First-principles data

Ge$_{3}$Se$_{2}$Te in Pnma; Meep, on r²SCAN+rVV10 with the gap of HSE06; wire-grid extinction ratio at 365 nm 53.9 dB; wire-grid transmittance at 365 nm 57 %
NiAs-type MgS in P6$_{3}$/mmc; r²SCAN+rVV10; bulk modulus 81 GPa; vs experiment: MgS (Fm-3m): bulk modulus 78.9 GPa
In$_{3}$O$_{6}$Ta$_{2}$ in P6$_{3}$/mcm; r²SCAN+rVV10; volume 16.0 Å³ per atom
Zn2Be11S12 in I-4m2; r²SCAN; density 2.74 g/cm³; energy above competing phases 57 meV/atom; cohesive energy 4.30 eV/atom
Zn3BeSe4 in R3m, temperature: 300; r²SCAN; lattice thermal conductivity in its best direction at 300 K by the Boltzmann equation in r2SCAN 16.10 W/(m K); mean lattice thermal conductivity with one isotope of each element at 300 K by the Boltzmann equation in r2SCAN 16.18 W/(m K); share of the heat-carrying phonons' scattering that is by four-phonon collisions at 300 K by the Boltzmann equation in r2SCAN 13.0 %; free path beyond which half of the heat is carried at 300 K by the Boltzmann equation in r2SCAN 195.1 nm; lattice thermal conductivity along a at 300 K by the Boltzmann equation in r2SCAN 16.10 W/(m K); lattice thermal conductivity along b at 300 K by the Boltzmann equation in r2SCAN 16.10 W/(m K)
Mg$_{7}$N$_{2}$Sc in P-3m1, spin-orbit: if heavy; r²SCAN; phonon-limited resistivity at 300 K along the best direction in r2SCAN, with any correction for spin-orbit coupling 8.83 μΩ cm; ratio of the highest to the lowest resistivity by direction in r2SCAN, with any correction for spin-orbit coupling 82.36; phonon-limited resistivity at 77 K by Ziman's formula in r2SCAN, with any correction for spin-orbit coupling 1.53 μΩ cm; rise of the phonon-limited resistivity with temperature at 300 K in r2SCAN, with any correction for spin-orbit coupling 0.387 % per K; Drude lifetime of the electrons at 300 K in r2SCAN, with any correction for spin-orbit coupling 22.1 fs; plasma energy in r2SCAN, with any correction for spin-orbit coupling 4.10 eV
Pd$_{2}$S in Pn-3m; r²SCAN; density 6.20 g/cm³; cohesive energy 3.59 eV/atom; states at Fermi level 0.507 per eV per atom
marcasite-type OsP$_{2}$; r²SCAN; bulk modulus 223 GPa
GaHoPd in Pnma; r²SCAN; formation energy -0.96 eV per atom
As$_{4}$Co$_{4}$K$_{3}$ in I-43m; r²SCAN; volume 19.3 Å³ per atom
Ba$_{6}$Gd$_{2}$O$_{18}$Te$_{3}$ in R-3m, temperature: 300; Boltzmann equation in the hybrid HSE06; mean width of the phonons, as a share of their frequency, in HSE06 at 300 K 4.5 %; share of the lattice thermal conductivity that is tunnelling between modes at 300 K by the Boltzmann equation in HSE06 38.82 %
La$_{4}$O in Pm-3m, (211) surface plane; r²SCAN+rVV10; surface energy 0.94 J/m²
NaZnGa3As2Se2 in P3m1; r²SCAN; bulk modulus 51 GPa
Bi$_{4}$O$_{8}$TeY$_{2}$ in P4/mmm; r²SCAN; formation energy -2.06 eV per atom
B$_{3}$F$_{7}$N$_{2}$V$_{2}$ in P312; r²SCAN+U+rVV10; volume 12.8 Å³ per atom
TaTc in Pm-3m; r²SCAN; formation energy -0.58 eV per atom
MgBe2Te3 in Cc; HSE; calculated least direct gap 3.10 eV
WC-type BRu; r²SCAN; width of the hyperbolic range of photon energy 0.27 eV; chroma C* 4; lightness L* 73; redness a* 2; yellowness b* 4; least plasma energy over polarisations 3.77 eV
FGe$_{4}$Na$_{5}$O$_{16}$Pr$_{4}$ in I-4; r²SCAN; lattice thermal conductivity in its best direction at 300 K by the Boltzmann equation in r2SCAN 1.45 W/(m K)
MoRu3B4 in P-6m2; r²SCAN; bulk modulus 312 GPa
PdPt7S8 in P-4, temperature: 300; r²SCAN; lattice thermal conductivity in its best direction at 300 K by the Boltzmann equation in r2SCAN 25.15 W/(m K); mean lattice thermal conductivity with one isotope of each element at 300 K by the Boltzmann equation in r2SCAN 26.97 W/(m K); share of the heat-carrying phonons' scattering that is by four-phonon collisions at 300 K by the Boltzmann equation in r2SCAN 13.1 %; free path beyond which half of the heat is carried at 300 K by the Boltzmann equation in r2SCAN 143.8 nm; lattice thermal conductivity along a at 300 K by the Boltzmann equation in r2SCAN 24.79 W/(m K); lattice thermal conductivity along b at 300 K by the Boltzmann equation in r2SCAN 24.79 W/(m K)
IrRhTe$_{2}$Y$_{2}$ in I-42d; HSE; calculated least direct gap 0.49 eV
CuPt$_{3}$Y$_{2}$ in R-3m; r²SCAN; formation energy -1.03 eV per atom
α-BrNTi in Pmmn, wavelength: 850, thickness: 1500, diameter: 30, bias: 3, gap: HSE06, bands: hse06, shift: -0.3; a photodiode's simulation (drift-diffusion from r²SCAN+rVV10 and HSE06, with an input set by hand) (remark: with an input set by hand); quantum efficiency at 850 nm 100 %; saturation current density 1866.4 A/cm²